{"formula": "amorphous SiO2 with 4.1 OH per nm²", "case": "(cyclopentadienyl)tris(dimethylamido)hafnium adsorbed on a full inhibitor layer of HCOOH (bound by HCOOH + OH* → CHO2* + H2O; 4.1 per nm²), less one molecule per cell,, 1.45 nm² cell, gas at 10 Pa", "xc": "transition-state theory on r²SCAN+rVV10", "remark": "not checked against measurements; one patch of a glass that a learned potential made; the slab has a lower form; with estimated vibrations", "log10 of the fractional coverage of physisorbed or chemisorbed intact molecules in equilibrium with the gas at 250 °C, not counting reactions": -5.9}